{"formula": "ordered KNaSi0.5Ge0.5As2", "sg": "C2, No. 5", "xc": "TPSS", "remark": "doubtful: it includes the strain energy of another functional's geometry", "energy of mixing from KNaGeAs2 and KNaSiAs2 in the Ima2 structure [meV/atom]": 0.985}